First-principles data

## orthorhombic Ti4GeN2 (space group Cmcm)
BEEF-vdW results
average DOS within approximately ±0.4 eV of the Fermi level: 0.514 states/eV per atom

## monoclinic Hf2IrSi2 (space group C2/m), bismuth-for-silicon substitution (Bi_{Si}), 1-in-12 replacement
HSE results
average DOS within approximately ±0.4 eV of the Fermi level: 0.259 states/eV per atom

## rhombohedral Zr2TiVN4 (space group R3m), nickel-for-vanadium substitution (Ni_{V}), 1-in-4 replacement
GGA-PBEsol results
remark: doubtful: the cells may differ in a second way, such as a distortion that only some of them made, so their differences needn't come from the stated change
average DOS within approximately ±0.4 eV of the Fermi level: 0.435 states/eV per atom

## cubic Rh7Al (space group Fm-3m), neutral rhodium vacancy (V_{Rh}) (next to 2 Al and 10 Rh), supercell of 32 atoms
r²SCAN results
average DOS within approximately ±0.4 eV of the Fermi level: 0.981 states/eV per atom

## tetragonal Sr2Zn4GeSi3 (space group P-4m2), indium-for-silicon substitution (In_{Si}) (4-fold site), 1-in-12 replacement
r²SCAN results
remark: doubtful
average DOS within approximately ±0.4 eV of the Fermi level: 0.180 states/eV per atom

## hexagonal Hf3Zr3GaBi2 (space group P-62m), neutral zirconium vacancy (V_{Zr}), supercell of 27 atoms
r²SCAN results
average DOS within approximately ±0.4 eV of the Fermi level: 0.546 states/eV per atom

## tetragonal Mg5InY8Ga2 (space group I4mm), distant dopant pair
TM results
average DOS within approximately ±0.4 eV of the Fermi level: 0.794 states/eV per atom

## tetragonal MgCuIn4 (space group I4/mcm)
r2SCAN+SOC results
average DOS within approximately ±0.4 eV of the Fermi level: 0.278 states/eV per atom

## triclinic YNiZn11 (space group P-1), neutral zinc vacancy (V_{Zn}) (next to 10 Zn), supercell of 26 atoms
OFR2 results
average DOS within approximately ±0.4 eV of the Fermi level: 0.408 states/eV per atom

## monoclinic Hf3Cu2Zn9 (space group C2/m)
HSE results
average DOS within approximately ±0.4 eV of the Fermi level: 0.359 states/eV per atom

## Y5Si3 (space group P63/mcm), Zn substituting for Si, 1 in 12
HSE results
average DOS within approximately ±0.4 eV of the Fermi level: 0.476 states/eV per atom

## monoclinic Hf2TiInC (space group P2/m), gallium-for-indium substitution (Ga_{In}), 1-in-6 replacement
GGA-PBEsol results
remark: doubtful: it relaxed to a cell whose proportions differ from the given one's by over 8%
average DOS within approximately ±0.4 eV of the Fermi level: 0.601 states/eV per atom

## hexagonal TaCrGaC (space group P-6m2), zirconium-for-tantalum substitution (Zr_{Ta}), 1-in-8 replacement
r²SCAN results
average DOS within approximately ±0.4 eV of the Fermi level: 0.402 states/eV per atom
spin polarisation of the electronic states near the Fermi level: 24.51 %
total spin moment per cell: 14.77 μ_B
largest on-site spin moment: 1.989 μ_B

## monoclinic TiRu3O8 (space group P2/m), neutral oxygen vacancy (V_{O}) (site 2 of 4), supercell of 48 atoms
GGA-PBEsol results
average DOS within approximately ±0.4 eV of the Fermi level: 0.603 states/eV per atom

## monoclinic La8AgGa2 (space group C2/m)
mBEEF results
average DOS within approximately ±0.4 eV of the Fermi level: 1.082 states/eV per atom

## Ta4C5 (space group I4/m)
mBEEF results
average DOS within approximately ±0.4 eV of the Fermi level: 0.335 states/eV per atom

## rhombohedral HfTa2Nb2C5 (space group R-3m), tungsten-for-tantalum substitution (W_{Ta}), 1-in-8 replacement
HSE12s results
average DOS within approximately ±0.4 eV of the Fermi level: 0.234 states/eV per atom

## cubic LaRhSi (space group P213)
r2SCAN+SOC results
average DOS within approximately ±0.4 eV of the Fermi level: 0.414 states/eV per atom

## cubic Y2Sc6O (space group Fm-3m), fluorine-for-oxygen substitution (F_{O}), 1-in-4 replacement
DFT-LDA results
average DOS within approximately ±0.4 eV of the Fermi level: 1.464 states/eV per atom

## hexagonal Sb2Te (space group P-3m1), Ag substituting for Sb (site 3 of 3), 4.17% Ag
r2SCAN+rVV10+SOC results
average DOS within approximately ±0.4 eV of the Fermi level: 0.251 states/eV per atom

## hexagonal Hf3Ti2Ge3 (space group P63/mcm)
HSE results
average DOS within approximately ±0.4 eV of the Fermi level: 0.378 states/eV per atom

## Ti2Nb8Ge3Si3 (space group P1), neutral H interstitial, 32-atom cell
r2SCAN+D3(BJ)-ATM+SOC results
average DOS within approximately ±0.4 eV of the Fermi level: 0.582 states/eV per atom

## trigonal HfZr3Zn8 (space group P3m1)
MS0 results
average DOS within approximately ±0.4 eV of the Fermi level: 0.941 states/eV per atom

## hexagonal CaLaPt4Sn2 (space group P-6m2), lead-for-tin substitution (Pb_{Sn}), 1-in-8 replacement
v2-sregTM results
average DOS within approximately ±0.4 eV of the Fermi level: 0.502 states/eV per atom

## MgZr3Ni8 (space group Cm), neutral Mg-on-Ni antisite (site 4 of 4), 36-atom cell
GGA-PBEsol results
remark: doubtful: it relaxed to a cell whose proportions differ from the given one's by over 8%
average DOS within approximately ±0.4 eV of the Fermi level: 0.777 states/eV per atom

## tetragonal Cs2WClBr5 (space group I4mm)
r2SCAN+SOC results
average DOS within approximately ±0.4 eV of the Fermi level: 0.677 states/eV per atom

## tetragonal BaPt2Al2 (space group P4/nmm), neutral barium vacancy (V_{Ba}), supercell of 30 atoms
HSE results
average DOS within approximately ±0.4 eV of the Fermi level: 0.428 states/eV per atom

## rhombohedral Sc4Ni2ZnGa (space group R-3m)
optPBE-vdW results
average DOS within approximately ±0.4 eV of the Fermi level: 0.772 states/eV per atom

## La2Ir2ZnPd (space group C2/m)
r2SCAN+SOC results
average DOS within approximately ±0.4 eV of the Fermi level: 0.481 states/eV per atom
E_mix (ref. LaIrPd and LaIrZn, both Imma): -60.48 meV/atom

## monoclinic W2TiMoSe8 (space group Cm), zirconium-for-tungsten substitution (Zr_{W}) (site 2 of 2), 1-in-4 replacement
r2SCAN+D3(BJ)-ATM results
remark: doubtful: the cell may not be fully relaxed
average DOS within approximately ±0.4 eV of the Fermi level: 0.525 states/eV per atom

## In3Sn (space group I4/mmm), Sb substituting for Sn, 1 in 8
r²SCAN results
remark: doubtful
average DOS within approximately ±0.4 eV of the Fermi level: 0.401 states/eV per atom

## tetragonal Ba2AgZn4Al3 (space group P-4m2), neutral silver vacancy (V_{Ag}), supercell of 40 atoms
HSE results
average DOS within approximately ±0.4 eV of the Fermi level: 0.427 states/eV per atom